When triclinic cobalt nickel silicide CoNi7Si8 [P-1] is calculated with DFT (r2SCAN), the elongation of the Wulff shape is 1.14, the flatness of the Wulff polyhedron is 1.05, the mean specific surface energy of the Wulff polyhedron is 1.95 J/m², the formation energy of a 5-nanometer particle is -0.290 eV atom⁻¹ and the sphericity of the equilibrium crystal shape is 0.94.

We ran hybrid DFT (HSE06) on orthorhombic barium calcium copper hydride BaCaCuH5 [Ama2] and found that its theoretical energy gap is 3.05 eV.

When monoclinic sodium cadmium tantalum oxide Na3Cd2TaO6 [C2/m] is calculated with r2SCAN+rVV10, the shear modulus μ is 53 GPa and the modulus of elasticity in tension is 134 GPa.

We ran DFT (r2SCAN) on the (111) surface of Ni3Sb [Pm-3m] (remark: on (111), with the saddle 0.24 eV below the gas) and found that its dissociative adsorption barrier of gas-phase H2S (r2SCAN) is 0.00 eV.

When cubic Cs3Ga7Si6Sb4 [F-43m] is calculated with r2SCAN+rVV10, the calculated density is 5.06 g/cm^3, the energy above the convex hull of competing phases is 59 meV atom⁻¹ and the cohesive energy E_c is 3.37 eV atom⁻¹.

When monoclinic Rb2SrTaO3N [Pc] is calculated with r2SCAN+rVV10, the theoretical energy gap is 3.22 eV.

When chalcopyrite InAlAs2 is calculated with derived from a search for surface states (r2SCAN+rVV10) (remark: may differ on a face or cut of like energy), the bulk bandgap retention at the surface with a semilocal functional is 100 %.

When Tc9Al8Ge10 [Cm] is calculated with DFT (r2SCAN), the cell volume per atom is 14.2 A^3/atom.

We ran DFT (r2SCAN) on cubic Cs3PO4 (tricesium phosphate) [P213] and found that its ΔH_f is -2.33 eV atom⁻¹. In experiments on Cs3PO4 (Pnma), the formation enthalpy is -1909 kJ/mol, or -2.473 eV/atom (298 K).

We ran DFT (r2SCAN) on the (11-1) surface of IrBi2 [P21/c] and found that its work function Φ is 4.00 eV.

We ran r2SCAN+U on monoclinic potassium titanium chloride K2TiCl4 [C2/c] and found that its calculated density is 2.27 g/cm^3 and its energy above the convex hull of competing phases is 13 meV atom⁻¹.

When a (001) slab of tetragonal Fe-Co compound Fe2Co3 [I4/mmm] is calculated with DFT (r2SCAN), the specific surface energy is 2.82 J/m².

When a substitutional Be impurity at the Al site (Be(Al)) in triclinic Na4Ag4GaAl7O16 [P1] is calculated with the study of a defect (r2SCAN, against HSE06's band edges, with one trapped carrier's self-interaction removed), the impurity formation energy for a Fermi level at the center of the band gap is 1.44 eV.

When bridgmanite (MgSiO3) [Pnma] is calculated with DFT (r2SCAN), the calculated density is 4.10 g/cm^3, the energy above the convex hull of competing phases is 201 meV atom⁻¹ and the cohesive energy E_c is 5.85 eV atom⁻¹. Experimentally, it has a density of 4.104 g/cm³ (perovskite).

We ran DFT (r2SCAN) on orthorhombic Pt-Ga compound Pt2Ga [Pnma] and found that its calculated density is 17.09 g/cm^3, its energy above the convex hull of competing phases is -12 meV atom⁻¹, its cohesive energy E_c is 5.31 eV atom⁻¹ and its N(E_F) is 0.36 per eV per atom.

We ran RPBE on the (01-12) surface of LaTh2SbTe2 [P-3m1] and found that its energy of hydrogen adsorption with the revised Perdew–Burke–Ernzerhof (RPBE) functional is -0.03 eV.